rev-vdW-DF2 predicts that TiBr2(ads) → TiBr(ads) + Br(ads) on TiN(100) with mixed N/Ti termination has a Ti-Br distance in the transition state (breaking bond) of 4.13 Å, a magnitude of the transition state's imaginary frequency (rigid slab) of 23 cm-1, a net Bader charge on the adsorbate in the transition state of -0.34 e and a zero-point correction to the forward barrier of -0.02 eV.
rev-vdW-DF2 predicts that the reaction TiBr4* + SiH3* → TiBr3* + SiH3Br* on Si-terminated C54-TiSi2(111) has a Ti-Br distance in the transition state (breaking bond) of 3.61 Å, a Br-Si distance in the transition state (forming bond) of 3.06 Å, a magnitude of the transition state's imaginary frequency (rigid slab) of 22 cm-1, a net Bader charge on the adsorbate in the transition state of -1.04 e and a zero-point correction to the forward barrier of 0.00 eV.